## melt-quenched amorphous InGaZnO4 (quench rate 270 K/ps), In atom (neighbours O at 2.08, 2.09, 2.14, 2.17 and 2.24 Å; nearest metal Ga at 3.04 Å), undefected host, quenched structure no. 8
r2SCAN meta-GGA results
remark: not checked against measurements; a learned potential made the glass
initial-state contribution to the In 1s binding energy shift from the average over In atoms in the defect-free film: 0.54 eV